{"compound": "protolysis reaction NbCl5(g) + (CH3)3CNH2(g) → Nb((CH3)3CNH)Cl4(g) + HCl(g)", "method": "transition-state theory with Eckart tunneling on r2SCAN-D4//ωB97X-D3(BJ)", "remark": "the same calculation in ωB97M-V missed its lab check on rates", "log10 k at 100 °C (high-pressure limit, k in cm³ molecule⁻¹ s⁻¹)": -19.2, "log10 k at 200 °C (high-pressure limit, k in cm³ molecule⁻¹ s⁻¹)": -18.3, "log10 k at 300 °C (high-pressure limit, k in cm³ molecule⁻¹ s⁻¹)": -17.7, "log10 k at 400 °C (high-pressure limit, k in cm³ molecule⁻¹ s⁻¹)": -17.3}
{"compound": "gas-phase protolysis WH2Cp2 + HCOOH → WH2(HCOO)Cp + CpH", "method": "transition-state theory with Eckart tunneling on ωB97M-V//ωB97X-D3(BJ)", "remark": "this method missed its lab check on rates", "log10 k at 100 °C (high-pressure limit, k in cm³ molecule⁻¹ s⁻¹)": -34.0, "log10 k at 200 °C (high-pressure limit, k in cm³ molecule⁻¹ s⁻¹)": -29.9, "log10 k at 300 °C (high-pressure limit, k in cm³ molecule⁻¹ s⁻¹)": -27.2, "log10 k at 400 °C (high-pressure limit, k in cm³ molecule⁻¹ s⁻¹)": -25.2}
{"compound": "protolysis reaction WCl5(g) + HN(CH3)2(g) → W(N(CH3)2)Cl4(g) + HCl(g)", "method": "transition-state theory with Eckart tunneling on PW6B95-D3(BJ)//ωB97X-D3(BJ)", "remark": "the same calculation in ωB97M-V missed its lab check on rates; strong spin-orbit coupling is left out", "log10 k at 100 °C (high-pressure limit, k in cm³ molecule⁻¹ s⁻¹)": -17.4, "log10 k at 200 °C (high-pressure limit, k in cm³ molecule⁻¹ s⁻¹)": -16.7, "log10 k at 300 °C (high-pressure limit, k in cm³ molecule⁻¹ s⁻¹)": -16.3, "log10 k at 400 °C (high-pressure limit, k in cm³ molecule⁻¹ s⁻¹)": -15.9}
{"compound": "reaction of MoO2F2 with Si2H6 to form MoO2(SiH3)F and SiH3F in the gas phase", "method": "transition-state theory with Eckart tunneling on r2SCAN-D4//ωB97X-D3(BJ)", "remark": "not checked against measurements", "log10 k at 100 °C (high-pressure limit, k in cm³ molecule⁻¹ s⁻¹)": -31.8, "log10 k at 200 °C (high-pressure limit, k in cm³ molecule⁻¹ s⁻¹)": -28.2, "log10 k at 300 °C (high-pressure limit, k in cm³ molecule⁻¹ s⁻¹)": -25.7, "log10 k at 400 °C (high-pressure limit, k in cm³ molecule⁻¹ s⁻¹)": -24.0}
{"compound": "gas-phase protolysis Ru(C2H5)Cp(CO)2 + CH3OH → Ru(CH3O)Cp(CO)2 + C2H6", "method": "transition-state theory with Eckart tunneling on r2SCAN-D4//ωB97X-D3(BJ)", "remark": "the same calculation in ωB97M-V missed its lab check on rates", "log10 k at 100 °C (high-pressure limit, k in cm³ molecule⁻¹ s⁻¹)": -39.5, "log10 k at 200 °C (high-pressure limit, k in cm³ molecule⁻¹ s⁻¹)": -34.3, "log10 k at 300 °C (high-pressure limit, k in cm³ molecule⁻¹ s⁻¹)": -30.8, "log10 k at 400 °C (high-pressure limit, k in cm³ molecule⁻¹ s⁻¹)": -28.4}
{"compound": "the gas-phase reaction HfI4 + SiH(OSiH3)3 → HfHI3 + SiI(OSiH3)3", "system": "second reactant: a molecular model of a hydride; surface modeled: silica", "method": "transition-state theory with Eckart tunneling on ωB97M-V//ωB97X-D3(BJ)", "remark": "not checked against measurements; another of the model's groups binds in the highest saddle, which may lie too low", "log10 k at 100 °C (high-pressure limit, k in cm³ molecule⁻¹ s⁻¹)": -24.6, "log10 k at 200 °C (high-pressure limit, k in cm³ molecule⁻¹ s⁻¹)": -22.8, "log10 k at 300 °C (high-pressure limit, k in cm³ molecule⁻¹ s⁻¹)": -21.6, "log10 k at 400 °C (high-pressure limit, k in cm³ molecule⁻¹ s⁻¹)": -20.7}
{"compound": "the gas-phase oxidative addition PtCl2(CO) + HCl → PtHCl3(CO)", "method": "transition-state theory with Eckart tunneling on ωB97M-V//ωB97X-D3(BJ)", "remark": "this method missed its lab check on rates; may be far slower at low pressure", "log10 k at 100 °C (high-pressure limit, k in cm³ molecule⁻¹ s⁻¹)": -15.8, "log10 k at 200 °C (high-pressure limit, k in cm³ molecule⁻¹ s⁻¹)": -15.2, "log10 k at 300 °C (high-pressure limit, k in cm³ molecule⁻¹ s⁻¹)": -14.8, "log10 k at 400 °C (high-pressure limit, k in cm³ molecule⁻¹ s⁻¹)": -14.5}
{"compound": "protolytic elimination of CH4 from SiH(CH3)3 + HCOOH to form SiH(CH3)2(OCHO) in the gas phase", "method": "transition-state theory with Eckart tunneling on CCSD(T)//ωB97X-D3(BJ)", "remark": "the same calculation in ωB97M-V missed its lab check on rates", "log10 k at 100 °C (high-pressure limit, k in cm³ molecule⁻¹ s⁻¹)": -38.0, "log10 k at 200 °C (high-pressure limit, k in cm³ molecule⁻¹ s⁻¹)": -33.2, "log10 k at 300 °C (high-pressure limit, k in cm³ molecule⁻¹ s⁻¹)": -30.0, "log10 k at 400 °C (high-pressure limit, k in cm³ molecule⁻¹ s⁻¹)": -27.7}
{"compound": "gas-phase reaction CoCp(CO)2 + SiCl(OSiH3)3 → CoCl(CO)2 + Si(OSiH3)3(cyclo[CHCHCHCHCH])", "system": "second reactant: a molecular model of a chloride; surface modeled: silica", "method": "transition-state theory with Eckart tunneling on r2SCAN-D4//ωB97X-D3(BJ)", "remark": "not checked against measurements; needs a change of spin, so may be far slower", "log10(k∞/cm³ molecule⁻¹ s⁻¹) at 100 °C on the triplet surface": -42.5, "log10(k∞/cm³ molecule⁻¹ s⁻¹) at 200 °C on the triplet surface": -37.0, "log10(k∞/cm³ molecule⁻¹ s⁻¹) at 300 °C on the triplet surface": -33.4, "log10(k∞/cm³ molecule⁻¹ s⁻¹) at 400 °C on the triplet surface": -30.7}
{"compound": "the gas-phase ligand exchange SnCl2 + Si2H6 → SnHCl + SiH3SiH2Cl", "method": "transition-state theory with Eckart tunneling on ωB97M-V//ωB97X-D3(BJ)", "remark": "not checked against measurements", "log10 k at 100 °C (high-pressure limit, k in cm³ molecule⁻¹ s⁻¹)": -25.2, "log10 k at 200 °C (high-pressure limit, k in cm³ molecule⁻¹ s⁻¹)": -22.9, "log10 k at 300 °C (high-pressure limit, k in cm³ molecule⁻¹ s⁻¹)": -21.4, "log10 k at 400 °C (high-pressure limit, k in cm³ molecule⁻¹ s⁻¹)": -20.3}
{"compound": "gas-phase formation of TaHI4 and AlH2I from TaI5 and AlH3 via ligand exchange", "method": "transition-state theory with Eckart tunneling on PBE0-D3(BJ)//ωB97X-D3(BJ)", "remark": "not checked against measurements; in ωB97M-V at 300 °C it's limited by collisions, so only an upper bound; overstated, as the saddle lies below the reactants", "log10 k at 100 °C (high-pressure limit, k in cm³ molecule⁻¹ s⁻¹)": -9.4, "log10 k at 200 °C (high-pressure limit, k in cm³ molecule⁻¹ s⁻¹)": -9.3, "log10 k at 300 °C (high-pressure limit, k in cm³ molecule⁻¹ s⁻¹)": -9.3, "log10 k at 400 °C (high-pressure limit, k in cm³ molecule⁻¹ s⁻¹)": -9.3}
{"compound": "the gas-phase ligand exchange SiH3N(CH3)2 + SiH2Cl2 → SiH3Cl + SiH2ClN(CH3)2", "method": "transition-state theory with Eckart tunneling on CCSD(T)//ωB97X-D3(BJ)", "remark": "not checked against measurements", "log10 k at 100 °C (high-pressure limit, k in cm³ molecule⁻¹ s⁻¹)": -22.2, "log10 k at 200 °C (high-pressure limit, k in cm³ molecule⁻¹ s⁻¹)": -20.9, "log10 k at 300 °C (high-pressure limit, k in cm³ molecule⁻¹ s⁻¹)": -20.0, "log10 k at 400 °C (high-pressure limit, k in cm³ molecule⁻¹ s⁻¹)": -19.3}
{"compound": "the gas-phase silylation IrCl3 + SiH4 → Ir(SiH3)Cl2 + HCl", "method": "transition-state theory with Eckart tunneling on PBE0-D3(BJ)//ωB97X-D3(BJ)", "remark": "not checked against measurements; in ωB97M-V at 300 °C it's limited by collisions, so only an upper bound; overstated, as the saddle lies below the reactants; strong spin-orbit coupling is left out", "log10 k at 100 °C (high-pressure limit, k in cm³ molecule⁻¹ s⁻¹)": -9.4, "log10 k at 200 °C (high-pressure limit, k in cm³ molecule⁻¹ s⁻¹)": -9.3, "log10 k at 300 °C (high-pressure limit, k in cm³ molecule⁻¹ s⁻¹)": -9.3, "log10 k at 400 °C (high-pressure limit, k in cm³ molecule⁻¹ s⁻¹)": -9.3}
{"compound": "the gas-phase silylation Mo(N(CH3)2)4 + SiH4 → Mo(N(CH3)2)3(SiH3) + HN(CH3)2", "method": "transition-state theory with Eckart tunneling on ωB97M-V//ωB97X-D3(BJ) (ωB97X-V for some structures)", "remark": "not checked against measurements; needs a change of spin, so may be far slower", "log10 k (k in cm³ molecule⁻¹ s⁻¹, 100 °C, singlet path, high-pressure limit)": -30.3, "log10 k (k in cm³ molecule⁻¹ s⁻¹, 200 °C, singlet path, high-pressure limit)": -26.8, "log10 k (k in cm³ molecule⁻¹ s⁻¹, 300 °C, singlet path, high-pressure limit)": -24.4, "log10 k (k in cm³ molecule⁻¹ s⁻¹, 400 °C, singlet path, high-pressure limit)": -22.7}
{"compound": "IrH(CO)3 + H2O → IrH2(OH)(CO)3 (gas phase, oxidative addition)", "method": "transition-state theory with Eckart tunneling on CCSD(T)//ωB97X-D3(BJ)", "remark": "the same calculation in ωB97M-V missed its lab check on rates; may be far slower at low pressure; its basis overbinds saddles with such heavy atoms, so the barrier is probably too low", "log10 k at 100 °C (high-pressure limit, k in cm³ molecule⁻¹ s⁻¹)": -32.2, "log10 k at 200 °C (high-pressure limit, k in cm³ molecule⁻¹ s⁻¹)": -28.3, "log10 k at 300 °C (high-pressure limit, k in cm³ molecule⁻¹ s⁻¹)": -25.7, "log10 k at 400 °C (high-pressure limit, k in cm³ molecule⁻¹ s⁻¹)": -23.8}
{"compound": "reaction of SnCl2 with Si2H6 to form Sn(SiH3)Cl and SiH3Cl in the gas phase", "method": "transition-state theory with Eckart tunneling on PW6B95-D3(BJ)//ωB97X-D3(BJ)", "remark": "not checked against measurements", "log10 k at 100 °C (high-pressure limit, k in cm³ molecule⁻¹ s⁻¹)": -29.3, "log10 k at 200 °C (high-pressure limit, k in cm³ molecule⁻¹ s⁻¹)": -26.2, "log10 k at 300 °C (high-pressure limit, k in cm³ molecule⁻¹ s⁻¹)": -24.1, "log10 k at 400 °C (high-pressure limit, k in cm³ molecule⁻¹ s⁻¹)": -22.6}